Simulation summary

r2SCAN meta-GGA gives ScTa (No. 164) (fixed TiTa cell) a mean distance to the nearest neighbour of 2.905 Å and a mean distance from the Sc site to its 12 nearest neighbours of 2.954 Å. DFT (PBEsol) predicts that Mo6SnS8 (R-3) (+1.6% biaxial strain in the (10-10) plane, other dimensions held) has a mean distance to the nearest neighbour of 2.431 Å, a shortest distance from Mo to its first shell of neighbours of 2.383 Å and a longest distance from Mo to its first shell of neighbours of 2.757 Å.